First-principles data

With r2SCAN+rVV10, we obtain for CrMnAsF (P4/nmm) a density of 5.85 g/cm³, an energy above competing phases of 106 meV/atom, a cohesive energy of 4.00 eV/atom and a states at Fermi level of 0.27 per eV per atom. Calculations on Ti2Zn3Si (Pmc21, no. 26) with DFT (r2SCAN) yield a density of 6.11 g/cm³, an energy above competing phases of 59 meV/atom, a cohesive energy of 3.45 eV/atom and a states at Fermi level of 0.35 per eV per atom. With r2SCAN+rVV10, we obtain for AgBi2Te4 (P-1) a density of 7.73 g/cm³, an energy above competing phases of 25 meV/atom and a cohesive energy of 2.79 eV/atom. With DFT (r2SCAN), we obtain for Rb2TlGaS4 (I-42m, no. 121) a density of 4.41 g/cm³, an energy above competing phases of 47 meV/atom and a cohesive energy of 3.26 eV/atom. Calculations on Ta5C3 (Cm, no. 8) with DFT (r2SCAN) yield a density of 14.82 g/cm³, an energy above competing phases of 7 meV/atom, a cohesive energy of 8.53 eV/atom and a states at Fermi level of 0.31 per eV per atom. With r2SCAN+U, we obtain for BaNi2TiO6 (Cm, no. 8) a density of 5.71 g/cm³, an energy above competing phases of 39 meV/atom and a states at Fermi level of 0.10 per eV per atom. Calculations on Cr2Si (Pmmn, no. 59) (treated as non-magnetic) with DFT (r2SCAN) yield a density of 6.24 g/cm³, a cohesive energy of 3.94 eV/atom and a states at Fermi level of 0.599 per eV per atom. With SCAN, we obtain for Sc3AlN (Pm-3m, no. 221) a density of 3.43 g/cm³ and a states at Fermi level of 0.48 per eV per atom. Calculations on Cu2ZrO4 (P2) with DFT (r2SCAN) yield a density of 6.14 g/cm³, an energy above competing phases of 40 meV/atom and a cohesive energy of 5.55 eV/atom. In experiments on CuFeO2 (delafossite, R-3m), the density is 5.41 g/cm³. Calculations on CuFeO2 (I-42d) with r2SCAN+U yield a density of 5.36 g/cm³ and an energy above competing phases of 135 meV/atom. Calculations on SrCaAgF5 (P4/nmm, no. 129) with DFT (r2SCAN) yield a density of 4.75 g/cm³, an energy above competing phases of 25 meV/atom and a cohesive energy of 4.84 eV/atom. Calculations on ZnPd2SiO5 (P2221, no. 17) with DFT (r2SCAN) yield a density of 5.80 g/cm³, an energy above competing phases of 63 meV/atom, a cohesive energy of 4.75 eV/atom and a states at Fermi level of 0.08 per eV per atom. With r2SCAN+rVV10, we obtain for CrRuTe3 (Pmn21, no. 31) a density of 7.71 g/cm³, an energy above competing phases of 61 meV/atom, a cohesive energy of 3.95 eV/atom and a states at Fermi level of 0.19 per eV per atom. Calculations on Sc2SbTe5 (C2/m, no. 12) with r2SCAN+rVV10 yield a density of 5.57 g/cm³, an energy above competing phases of 38 meV/atom and a cohesive energy of 3.87 eV/atom. In experiments on Cu4Si (phase not stated), the density is 7.53 g/cm³. Calculations on Cu4Si (I4/m, no. 87) with DFT (r2SCAN) yield a density of 8.11 g/cm³, a cohesive energy of 4.10 eV/atom and a states at Fermi level of 0.246 per eV per atom. With DFT (r2SCAN), we obtain for ScBe4C2N (R3m) a density of 3.11 g/cm³, an energy above competing phases of 41 meV/atom and a cohesive energy of 5.63 eV/atom.